With PBEsol on r²SCAN geometries, we obtain for an N vacancy (in the electrode's outer plane; nearest its centre are O at 0.1 Å, Ti at 2.2 Å and Ti at 2.2 Å) in a stack of amorphous HfO₂ capacitor with TiN(001) electrodes and 5.2 excess O atoms per nm² (remark: atoms' shifts narrowly missed their lab check; one small model of the interface; the stack has a lower, rebuilt form; atoms move off their sites) an initial-state N 1s binding-energy shift caused by the defect (one atom 3.0 Å from the defect's centre, the higher in value of 2 sorts there) of 0.17 eV, an initial-state O 1s binding-energy shift caused by the defect (one atom 3.0 Å from the defect's centre) of 0.15 eV and an initial-state Hf 4f binding-energy shift caused by the defect (one atom 3.0 Å from the defect's centre) of 0.00 eV.